Simulation summary

| Compound | Space group | Theory | Result |
|---|---|---|---|
| In4Al2AsP5 | P3m1 | GGA-PBEsol | elastic constant C13 39.64 GPa; elastic constant C33 134.3 GPa; elastic constant C44 29.86 GPa; Voigt-Reuss-Hill Poisson ratio ν_VRH 0.289; theoretical Vickers hardness (Hv, empirical model) 5.210 GPa; isotropic aggregate VP 5.221 km/s |
| SrMg5As4 | P-3m1 | r²SCAN | elastic constant C13 27.01 GPa; elastic constant C33 99.93 GPa; elastic constant C44 31.60 GPa; Voigt-Reuss-Hill Poisson ratio ν_VRH 0.269; isotropic aggregate VP 5.134 km/s; polycrystalline transverse sound velocity 2.888 km/s |
| Li2TeI6 | R-3 | rVV10 | elastic constant C13 10.01 GPa; elastic constant C33 25.82 GPa; elastic constant C44 7.35 GPa; Voigt-Reuss-Hill Poisson ratio ν_VRH 0.275 |
| MgCd4Se3Te2 | R3m | GGA-PBEsol | elastic constant C13 31.31 GPa; elastic constant C33 71.82 GPa; elastic constant C44 12.20 GPa; Voigt-Reuss-Hill Poisson ratio ν_VRH 0.356; isotropic aggregate VP 3.486 km/s; polycrystalline transverse sound velocity 1.648 km/s |
| ZrPt2Ni | P4/mmm | GGA-PBEsol | elastic constant C13 174.5 GPa; elastic constant C33 342.4 GPa; elastic constant C44 122.8 GPa; Voigt-Reuss-Hill Poisson ratio ν_VRH 0.298; isotropic aggregate VP 4.989 km/s; polycrystalline transverse sound velocity 2.677 km/s |
| SrPdO3 | P6322 | SG4 | elastic constant C13 64.35 GPa; elastic constant C33 261.3 GPa; elastic constant C44 45.74 GPa; Voigt-Reuss-Hill Poisson ratio ν_VRH 0.311; isotropic aggregate VP 5.331 km/s; polycrystalline transverse sound velocity 2.791 km/s |
| VRuSi | I4mm | GGA-PBEsol | elastic constant C13 194.1 GPa; elastic constant C33 313.4 GPa; elastic constant C44 125.0 GPa; directionally averaged bare plasma frequency 4.382 eV; ωp (basal plane) 4.183 eV; Drude plasma energy ħω_p along the c axis 4.755 eV |
| chalcopyrite ZnSiN2 | - | GGA-PBEsol | elastic constant C13 167.8 GPa; elastic constant C33 303.4 GPa; elastic constant C44 171.5 GPa; Voigt-Reuss-Hill Poisson ratio ν_VRH 0.261; isotropic aggregate VP 8.673 km/s; polycrystalline transverse sound velocity 4.935 km/s |